Calculated properties

Ti4C3N (R-3m), +1.5% biaxial strain in the (0001) plane, other dimensions held / AM05 / electronic density of states near the Fermi level (within about 0.2 eV): 0.202 states/eV per atom / strain energy: 8.825 meV/atom / ⟨σ∥⟩ (tension positive): 9.608 GPa
Ga2GeTe4 (R-3m, #166), constrained to the GeSb2Te4 lattice / rVV10 / electronic density of states near the Fermi level (within about 0.2 eV): 0.458 states/eV per atom
Ag3Pd2 (P4/mmm, #123) / SCAN / electronic density of states near the Fermi level (within about 0.2 eV): 0.265 states/eV per atom
Al5Mo3 (P4/mmm, #123) / revTPSS / electronic density of states near the Fermi level (within about 0.2 eV): 0.674 states/eV per atom
NiRu (P4/mmm, #123), constrained to the RuIr lattice / WC / electronic density of states near the Fermi level (within about 0.2 eV): 1.741 states/eV per atom / average vF: 3.001 10⁵ m/s / highest spin moment of any atom: 0.000 μ_B
As4CsFe4K (Cmmm, #65), -2.25% [100] uniaxial strain / rSCAN / electronic density of states near the Fermi level (within about 0.2 eV): 0.593 states/eV per atom / spin polarisation near the Fermi level: 23.13 % / highest spin moment of any atom: 1.652 μ_B
Ca2TiNbO6 (P4/mmm) / DFT-LDA / electronic density of states near the Fermi level (within about 0.2 eV): 0.181 states/eV per atom
1T'-TaTe2 (C2/m) / r2SCAN+rVV10 / electronic density of states near the Fermi level (within about 0.2 eV): 0.328 states/eV per atom
Mg7Sn (P-6m2, #187), constrained to the Mg7Al lattice / vdW-DF-cx / electronic density of states near the Fermi level (within about 0.2 eV): 0.441 states/eV per atom
face-centered cubic Zr / WC / electronic density of states near the Fermi level (within about 0.2 eV): 1.438 states/eV per atom / average vF: 5.052 10⁵ m/s
AuBi2 (P6/mmm, #191) / DFT (PBEsol) / electronic density of states near the Fermi level (within about 0.2 eV): 0.496 states/eV per atom / average vF: 9.298 10⁵ m/s
RhTi (Pm-3m, #221), constrained to the FeRh lattice / DFT (PBE) / electronic density of states near the Fermi level (within about 0.2 eV): 1.310 states/eV per atom / average vF: 3.631 10⁵ m/s
Au3Bi2Ga3 (Pmm2, #25), constrained to the Au3Ga3Sb2 lattice / DFT (PBEsol) / electronic density of states near the Fermi level (within about 0.2 eV): 0.403 states/eV per atom
GaVO2Se2 (P-6m2), on the lattice of InVO2Se2 / DFT-LDA (remark: doubtful) / electronic density of states near the Fermi level (within about 0.2 eV): 0.594 states/eV per atom
Se4TaW, two-dimensional crystal, +0.75% in-plane biaxial strain / DFT-LDA / electronic density of states near the Fermi level (within about 0.2 eV): 0.546 states/eV per atom
CuO4Sn3 (P4mm, #99) / rev-vdW-DF2 / electronic density of states near the Fermi level (within about 0.2 eV): 0.217 states/eV per atom
ReSe4Sn (P2/m, #10) / DFT (PBEsol) (remark: doubtful: the run may have ended in a false, metastable or unconverged electronic or spin state) / electronic density of states near the Fermi level (within about 0.2 eV): 0.668 states/eV per atom / spin polarisation near the Fermi level: 17.13 % / highest spin moment of any atom: 0.654 μ_B
Ba2F2Ni2OS2 (I4/mmm, #139) / DFT (PBEsol) / electronic density of states near the Fermi level (within about 0.2 eV): 0.555 states/eV per atom / spin polarisation near the Fermi level: 20.96 % / highest spin moment of any atom: 0.162 μ_B
In3Te4 (R-3m, #166) / vdW-DF-cx / electronic density of states near the Fermi level (within about 0.2 eV): 0.242 states/eV per atom
Os (P63/mmc, #194) / DFT (PBEsol) / electronic density of states near the Fermi level (within about 0.2 eV): 0.586 states/eV per atom / average vF: 7.985 10⁵ m/s / melting temperature: 3286 K; vs experiment: melting point = 3045 °C (approximate)
CoGeNiSi (P21, #4), -1.5% equibiaxial strain in (010), other strain components zero / DFT (PBE) / electronic density of states near the Fermi level (within about 0.2 eV): 0.453 states/eV per atom / strain energy: 6.648 meV/atom / ⟨σ∥⟩ (tension positive): -6.246 GPa
ReSTe (R3m, #160) / DFT-LDA / electronic density of states near the Fermi level (within about 0.2 eV): 0.598 states/eV per atom / average vF: 4.245 10⁵ m/s
NbO6Pb2Sn (P4/mmm, #123) / DFT (PBEsol) / electronic density of states near the Fermi level (within about 0.2 eV): 0.392 states/eV per atom
FeMnTa2 (P4/mmm, #123) / LAK / electronic density of states near the Fermi level (within about 0.2 eV): 0.520 states/eV per atom / spin polarisation near the Fermi level: 63.94 % / highest spin moment of any atom: 1.684 μ_B
La2ScTa (Pmm2) / DFT (PBEsol) / electronic density of states near the Fermi level (within about 0.2 eV): 1.321 states/eV per atom / average vF: 2.431 10⁵ m/s
Al2Cu (I4/mmm, #139) / DFT-LDA / electronic density of states near the Fermi level (within about 0.2 eV): 0.361 states/eV per atom / average vF: 11.56 10⁵ m/s
Hf3N5TiZr (Imm2, #44) / DFT (PBE) / electronic density of states near the Fermi level (within about 0.2 eV): 0.341 states/eV per atom
Rh2NiCu2Al5 (C2/m), -0.8% uniaxial strain along [010] / RPBE / electronic density of states near the Fermi level (within about 0.2 eV): 0.331 states/eV per atom / strain energy: 0.564 meV/atom / stress along the uniaxial loading direction (positive for tension): -1.609 GPa
Mn2PtNi5 (Cmmm), +1% uniaxial strain along [100] / DFT (PBEsol) / electronic density of states near the Fermi level (within about 0.2 eV): 1.057 states/eV per atom / spin polarisation near the Fermi level: 11.03 % / highest spin moment of any atom: 3.171 μ_B / strain energy: 0.594 meV/atom / stress along the uniaxial loading direction (positive for tension): 1.756 GPa
C5Ta2Ti2V (R-3m, #166), (0001) plane strained biaxially by +0.75% / r2SCAN meta-GGA (remark: doubtful: the k-mesh, or the interpolation on it, may be too coarse) / electronic density of states near the Fermi level (within about 0.2 eV): 0.337 states/eV per atom
rock-salt NTi, under uniaxial strain of +1% in the [001] direction, other dimensions fixed / DFT-LDA / electronic density of states near the Fermi level (within about 0.2 eV): 0.402 states/eV per atom / average vF: 7.279 10⁵ m/s / strain energy: 1.735 meV/atom / stress along the uniaxial loading direction (positive for tension): 6.226 GPa
AlSi2Y2 (Immm, #71), (001) plane strained biaxially by -0.75% / DFT (PBEsol) / electronic density of states near the Fermi level (within about 0.2 eV): 0.460 states/eV per atom / strain energy: 1.345 meV/atom / ⟨σ∥⟩ (tension positive): -1.413 GPa